Task: estimate the r2SCAN meta-GGA result for BaMgPt2Zn [I-4m2].
Answer: density of states within about 0.4 eV of the Fermi level 0.336 states/eV per atom

Q: What does HSE06 hybrid DFT give for substitutional ruthenium on the iridium site in Ba2Ir2BSn2 [C2/m] (substituted fraction x = 1/8)?
A: The density of states within about 0.4 eV of the Fermi level is 0.284 states/eV per atom.

Task: estimate the r²SCAN+SOC result for TiNbZn4 [F-43m].
Answer: density of states within about 0.4 eV of the Fermi level 0.933 states/eV per atom

Q: What does v2-sregTM give for substitutional oxygen on the carbon site in Hf4AuZnC2 [P-6m2] (substituted fraction x = 1/8)?
A: The density of states within about 0.4 eV of the Fermi level is 0.557 states/eV per atom.

Q: What does DFT (PBEsol) give for a neutral carbon-site vacancy (next to 6 Nb) in Hf2TaNb3C6 [P-3m1] (48 atoms per supercell)?
A: The density of states within about 0.4 eV of the Fermi level is 0.305 states/eV per atom.

Task: estimate the r2SCAN meta-GGA result for substitutional aluminum on the gallium site (11-fold site) in CaPd4Ga6 [P-6m2] (with 16.7% aluminum).
Answer: density of states within about 0.4 eV of the Fermi level 0.339 states/eV per atom

Q: What does DFT (PBEsol) give for substitutional tantalum on the niobium site (site 2 of 4) in Nb4MoCN4 [P3m1] (substituted fraction x = 1/16)?
A: The density of states within about 0.4 eV of the Fermi level is 0.191 states/eV per atom.

Task: estimate the DFT (PBEsol) result for SrLi2AlSe4 [I222].
Answer: density of states within about 0.4 eV of the Fermi level 0.693 states/eV per atom

Q: What does HSE06 hybrid DFT give for substitutional palladium on the copper site (site 3 of 3) in ScHf2Cu9 [C2/m] (substituted fraction x = 1/27)?
A: The density of states within about 0.4 eV of the Fermi level is 0.591 states/eV per atom.

Q: What does r²SCAN+SOC give for Ag6ZnGa5 [C2/m]?
A: The density of states within about 0.4 eV of the Fermi level is 0.303 states/eV per atom.

Task: estimate the EV93 result for NbS2 [Cmcm].
Answer: density of states within about 0.4 eV of the Fermi level 0.705 states/eV per atom

Q: What does HSE06 hybrid DFT give for a neutral boron interstitial defect in Hf5Ru6Sn [Immm] (24 atoms per supercell)?
A: The density of states within about 0.4 eV of the Fermi level is 0.201 states/eV per atom.

Task: estimate the MS1 result for Sb substituting for P (site 2 of 3) in Y2RuNi3P4 [P-4m2] (1 in 16).
Answer: density of states within about 0.4 eV of the Fermi level 0.428 states/eV per atom

Q: What does DFT (PBEsol) give for Zn substituting for Ga in Y2Ir3Ga [R-3m] (1 in 4)?
A: The density of states within about 0.4 eV of the Fermi level is 0.662 states/eV per atom.

Q: What does r²SCAN+D3(BJ)-ATM give for a neutral N vacancy (site 2 of 4) in Ga3AlN2Sb2 [P1] (32-atom cell)?
A: The density of states within about 0.4 eV of the Fermi level is 0.190 states/eV per atom.

Task: estimate the AM05+SOC result for substitutional arsenic on the platinum site in Cr3Si-type Mo3Pt (with 25% arsenic).
Answer: density of states within about 0.4 eV of the Fermi level 0.794 states/eV per atom

Q: What does DFT (PBEsol) give for neutral antisite hafnium on the chromium sublattice in Hf2ZrCr2N5 [R-3m] (40 atoms per supercell)?
A: The density of states within about 0.4 eV of the Fermi level is 0.331 states/eV per atom, the spin polarisation near the Fermi level is -4.75 %, the net spin moment of the cell is 15.41 μB and the largest spin moment on one atom is 2.131 μB.

Q: What does r2SCAN meta-GGA give for Mg substituting for Bi in BaAu2Bi4 [P42/mnm] (6.25% Mg)?
A: The density of states within about 0.4 eV of the Fermi level is 0.385 states/eV per atom.

Task: estimate the DFT (PBEsol) result for Re substituting for Al in L12 TiAl3 [Pm-3m] (1 in 24).
Answer: density of states within about 0.4 eV of the Fermi level 0.491 states/eV per atom

Task: estimate the optB88-vdW result for TiSn2PtSe8 [P1].
Answer: density of states within about 0.4 eV of the Fermi level 0.341 states/eV per atom

Task: estimate the r²SCAN+rVV10 result for La substituting for Sc in ScIrCoGa [F-43m] (1 in 8).
Answer: density of states within about 0.4 eV of the Fermi level 0.327 states/eV per atom

Task: estimate the rVV10 result for Pb substituting for Ga (9-fold site) in SrPt6Ga4 [P-6m2] (1 in 12).
Answer: density of states within about 0.4 eV of the Fermi level 0.383 states/eV per atom

Q: What does HSEsol give for La substituting for Mo in A15 Mo3Sn [Pm-3n] (8.33% La)?
A: The density of states within about 0.4 eV of the Fermi level is 0.431 states/eV per atom.

Task: estimate the HSE06 hybrid DFT result for substitutional indium on the gallium site in Zr2GaC [R3m] (substituted fraction x = 1/7).
Answer: density of states within about 0.4 eV of the Fermi level 0.273 states/eV per atom